DFT results

At the rMS-RPBEl level, V₃TeSe₅ (space group No. 8) (remark: doubtful: it includes the strain energy of another functional's geometry) shows an alloy formation enthalpy from the C2/m parent compounds VTe₂ and VSe₂ of -27.65 meV per atom.
At the DFT (LDA) level, V₃Te₂Se₄ (space group No. 8) (remark: doubtful: it includes the strain energy of another functional's geometry) shows an alloy formation enthalpy from the C2/m parent compounds VTe₂ and VSe₂ of -2.492 meV per atom.